First-principles data

Formula  Space group  Case  experimental value  Functional  Remark  Surface formation energy [J/m²]
ZrSiC2  No. 160  (11-20) slab, 9.9 Å film  -  LAK  doubtful: it includes the strain energy of another functional's geometry  1.10
LiNbO3-type lithium osmate  No. 161  (11-20) slab, 7.6 Å film  -  GGA-PBE  doubtful: it includes the strain energy of another functional's geometry  1.22
HfTa2C3  P-3m1  (10-10) surface, 5.5 Å film  -  MACE-MPA-0 (machine-learned potential)  -  3.39
Pt2GeSi  P21/m  (010) surface, 7.3 Å film  -  GGA-PBE  -  1.22
B11 TiAg  -  (110) slab, 8.1 Å film  -  PET-OMat-S (machine-learned potential)  -  1.48
SnGeSSe  No. 160  (11-20) slab, 4.0 Å film  -  r2SCAN meta-GGA  -  0.16
ZrCuSiP  No. 129  (100) slab, 7.1 Å film  -  PET-MAD-S 1.6 (machine-learned potential)  -  1.93
Tl2BiSbSe4  No. 12  (010) slab, 10.5 Å film  -  DFT-LDA  doubtful: it includes the strain energy of another functional's geometry  0.56
CrB-type ScSi  Cmcm  (100) surface, 7.9 Å film  -  optB88-vdW  doubtful: it includes the strain energy of another functional's geometry  2.01
rhombohedral germanium telluride  -  (11-20) slab, 16.6 Å film  -  GGA-PBEsol  -  0.35
naquite (iron monosilicide)  -  (001) slab, 6.7 Å film  -  GGA-PBEsol  doubtful: it includes the strain energy of another functional's geometry  2.72
MoGeSi  No. 11  (010) slab, 5.1 Å film  -  PET-OMAD-S (machine-learned potential)  -  2.23
RuNi  No. 12  (100) slab, 4.2 Å film  -  DFT-LDA  -  2.87
ZnSiN2  P3m1  (11-20) surface, 7.6 Å film  -  PET-OMat-S (machine-learned potential)  -  1.03
B2 LuAu  No. 221  (110) slab, 9.8 Å film  -  GGA-PBEsol  -  1.18
C49 zirconium disilicide  -  (001) slab, 9.2 Å film  -  PET-OMAD-S (machine-learned potential)  -  1.72
In2GaP3  No. 44  (010) slab, 12.1 Å film  -  r2SCAN meta-GGA  -  0.76
C11b niobium disilicide  -  (001) slab, 12.2 Å film  -  r2SCAN meta-GGA  doubtful: it includes the strain energy of another functional's geometry  1.84
Ga2AlPAs2  No. 44  (010) slab, 11.9 Å film  -  r2SCAN meta-GGA  doubtful: it includes the strain energy of another functional's geometry  0.71
Bi2Sb2Se3Te3  Cm  (010) surface, 8.4 Å film  -  PET-MAD-S 1.6 (machine-learned potential)  -  0.26
CoFe  No. 221  (110) slab, 15.4 Å film  -  PET-OMat-S (machine-learned potential)  -  2.31
ZrTiSi2  Pmc21  (010) surface, 5.1 Å film  -  SevenNet-l3i5 (machine-learned potential)  -  1.96
pyrite-type osmium disulfide  No. 205  (001) slab, 8.4 Å film  -  GGA-PBEsol  -  1.64
LaSi2NbO8  No. 119  (100) slab, 10.3 Å film  -  DFT-LDA  doubtful: it includes the strain energy of another functional's geometry  0.63
face-centered cubic gold  -  (111) slab, 9.4 Å film  Au (Fm-3m): mean surface energy = 1.37 J/m² (in ultra high vacuum or helium)  GGA-PBE  doubtful: it includes the strain energy of another functional's geometry  1.02
MgZnO2  No. 166  (10-10) slab, 4.4 Å film  -  DFT-LDA  -  2.62
α-tin monosulfide  No. 62  (110) slab, 7.6 Å film  -  LAK  doubtful: it includes the strain energy of another functional's geometry  0.30
FeSi-type RhSn  -  (001) slab, 5.1 Å film  -  optB88-vdW  doubtful: it includes the strain energy of another functional's geometry  0.91
LaNi2Si  No. 166  (11-20) slab, 4.0 Å film  -  DFT-LDA  -  1.82
TeSe  No. 5  (100) slab, 5.6 Å film  -  PET-OMAD-S (machine-learned potential)  -  0.38
GaAlP2  No. 160  (11-20) slab, 7.8 Å film  -  PET-OMAD-S (machine-learned potential)  -  0.94
MoRu  P-6m2  (11-20) surface, 8.2 Å film  -  r2SCAN meta-GGA  -  2.71